compound; case; method; remark; result
amorphous In2O3; "In atom (bonded to 5 O; 2.65 Å from the defect) at interstitial H (charge -1; as a hydroxyl; nearest metals In at 2.6 Å, In at 2.7 Å, In at 2.7 Å, In at 3.2 Å and In at 3.2 Å)"; HSE06 on r2SCAN geometries; "such values missed their lab check, which had only other elements; a learned potential made the glass; it may ionize in a larger cell; metals trap two of the electrons, and in HSE06 such forms are almost never as stable as charge +1; includes a lasting rearrangement of the glass"; ¹¹⁵In quadrupolar coupling constant C_Q -323 MHz
isolated Ar⁰–Zn⁰ atom pair; lowest electronic state found, relative to the separate atoms; scalar-relativistic ωB97M-V; not checked against measurements; "interatomic potential at 1.1 Å 54.71 eV; interatomic potential at 1.2 Å 36.93 eV; interatomic potential at 1.3 Å 25.02 eV; interatomic potential at 1.4 Å 17.08 eV; interatomic potential at 1.5 Å 11.81 eV; interatomic potential at 1.6 Å 8.293 eV"
clean TiN(100); "reaction [C2H3O2]* + WCl5 → Cl* + [C2H3O2]WCl4* at a full inhibitor layer of acetic acid (bound by AcOH → C2H3O2* + ½ H2; 5.6 per nm²), 1.78 nm² cell"; rev-vdW-DF2//r2SCAN+rVV10; "not checked against measurements; an unconfirmed saddle; the adsorbed precursor is ionized, so this holds only at about one per cell"; energy barrier with respect to the adsorbed state 0.95 eV
amorphous InGaZnO_x (In/Ga/Zn molar ratio 1/3/2); O atom (bonded to 2 In, 1 Ga and 1 Zn at 1.87 to 2.40 Å), defect-free, quenched sample 3; LAK on r2SCAN geometries; "such values missed their lab check; a learned potential made the glass"; ¹⁷O quadrupole coupling constant (C_Q) -2.09 MHz
gas-phase dissociative ionization e⁻ + AlMe(SiMe3) → AlMe + SiMe3⁺ + 2 e⁻; -; B2GP-PLYP-D3(BJ)//ωB97X-D3(BJ); not checked against measurements; thermochemical reaction threshold ΔE(0 K) 7.59 eV
the gas-phase dissociation Ru(EtCp)(CO)2 → Ru(CO)2 + EtCp; -; PBE0-D3(BJ)//ωB97X-D3(BJ); not checked against measurements; bond cleavage energy at 0 K 4.06 eV
TiN(001)/a-HfO2/TiN(001) stack; "Ti atom (bonded to 5 N at 2.03 to 2.12 Å; 2.2 Å from the defect's centre; 2.1 Å into the electrode from the electrode's outer plane) at an N vacancy (4.2 Å into the electrode from the electrode's outer plane) in a stack"; LAK ΔSCF on r2SCAN geometries; "atoms' shifts narrowly missed their lab check; one small model of the interface; the stack has a lower, rebuilt form"; "titanium 2p3/2 photoelectron binding energy E_b below the Fermi level, calibrated to one experimental reference line 454.69 eV; Ti 2p binding energy shift with respect to the average peak position within the electrode without the defect -0.37 eV"
amorphous InGaZnO_x (In/Ga/Zn molar ratio 3/1/1); "Zn atom (bonded to 3 O; to 4 O without the defect; 3.14 Å from the defect) at interstitial H (charge -1; as a hydroxyl; nearest metals In at 2.7 Å, In at 2.8 Å, In at 2.9 Å, In at 3.0 Å and Zn at 3.1 Å)"; r2SCAN; "such values missed their lab check; a learned potential made the glass; metals trap two of the electrons, and in HSE06 such forms are almost never as stable as charge +1; includes a lasting rearrangement of the glass"; "electric quadrupole interaction constant C_Q(⁶⁷Zn) 27.4 MHz; η (EFG) 0.27"